Simulation summary

GW (G0W0 from r2SCAN) run on TlCu2InCl6 (R-3), -2.25% uniaxial strain along [11-20] finished: calculated lowest direct bandgap = 2.744 eV
HSE06 run on orthorhombic Pt4TiZr2Si4 (#71), [010] axis strained uniaxially by -1.2% finished: calculated bandgap energy = 0.00 eV
LDA run on orthorhombic Nb3C2 (#63) finished: density of states N(E) averaged over approximately EF ± 0.2 eV = 0.400 states/eV per atom
PBEsol run on orthorhombic La4GeP2Se (#74) finished: density of states N(E) averaged over approximately EF ± 0.4 eV = 0.346 states/eV per atom, total energy with respect to the P2/m-ordered phase = 0.181 meV/atom
HISS run on monoclinic AgRu5W4 (#12) finished: density of states N(E) averaged over approximately EF ± 0.2 eV = 0.365 states/eV per atom
HSE06 run on Ta4V5 (P-3m1), on the lattice of Ta4Nb5 finished: density of states N(E) averaged over approximately EF ± 0.2 eV = 0.584 states/eV per atom, spin polarization near the Fermi level = -41.85 %, maximum atom-resolved spin moment = 2.167 μ_B
SCAN run on rhombohedral ordered In0.2Ga0.2Al0.6P (#160), (0001) biaxial strain, ε = +3.6% finished: effective mass of electrons = 0.17 mₑ
SG4 run on hexagonal AlZnY (#194), (0001) biaxial strain, ε = -1.2% finished: E(ε) − E(0) = 2.443 meV/atom, average in-plane normal stress (+ tensile, − compressive) = -1.905 GPa
mBJ run on BeTe (F-43m), +1.6% biaxial strain in the (111) plane, other dimensions held finished: calculated bandgap energy = 2.67 eV; vs measured: unstrained BeTe (F-43m): band gap = 2.8 eV (indirect)
r2SCAN+D3(BJ) run on ZnTe (P63/mmc) finished: density of states N(E) averaged over approximately EF ± 0.2 eV = 0.267 states/eV per atom, average electron speed at the Fermi level = 4.963 10⁵ m/s
r2SCAN run on monoclinic ZnPb5Se6 (#12), [001] axis strained uniaxially by +2% finished: effective mass of electrons = 0.19 mₑ
PBEsol+SOC run on Ca2Zn2GeSn (P-6m2) finished: density of states N(E) averaged over approximately EF ± 0.2 eV = 0.191 states/eV per atom
PBEsol run on trigonal Al3In3P5Sb (#156), (10-10) biaxial strain, ε = -3% finished: cell volume per atom = 23.2 A^3/atom
PBEsol run on orthorhombic Sn2Co2Pd (#51) finished: total magnetic moment per atom = 0.13 μ_B/atom
r2SCAN run on tetragonal GaIn2PtZr4 (#107) finished: formation enthalpy = -0.60 eV/atom
r2SCAN+D3(BJ)-ATM run on monoclinic C22H18N4O6S2 (#14), under uniaxial strain of +1.5% in the [100] direction, other dimensions fixed finished: calculated bandgap energy = 1.55 eV